At the r2SCAN on r2SCAN+rVV10 geometries level, a surface F atom (bonded to Si, and to Zr of the adsorbate; level with the adsorbate-free surface's top heavy atom) beside reacted ZrCp(NMe2)3 (split into C9H17FN2Zr (with F from the slab, on F) and C2H6N (on Si)) on F–Si(100)(2×1) with one Si–F bond per dimer atom (surface coverage 0.85 nm⁻²) (remark: other products may be lower) shows a Bader atomic charge q(F) in the electronic ground state of -0.88 e and a final-state partial charge on F from Bader analysis, including the charge of the core hole of -0.09 e.